Computed values

[PBEsol] SrGaAl (space group P-6m2): density of states within about 0.4 eV of the Fermi level = 0.520 states/eV per atom
[PBE] RuCoNi2Si8 (space group P2/m), substitutional copper on the nickel site (site 2 of 2), 1 in 4: density of states within about 0.4 eV of the Fermi level = 0.277 states/eV per atom
[r2SCAN] ZrNbCN (space group R3m), neutral Zr-on-Nb antisite, 28-atom cell: density of states within about 0.4 eV of the Fermi level = 0.296 states/eV per atom
[WC] In4GaSb5 (space group R3m) (remark: doubtful): density of states within about 0.4 eV of the Fermi level = 0.058 states/eV per atom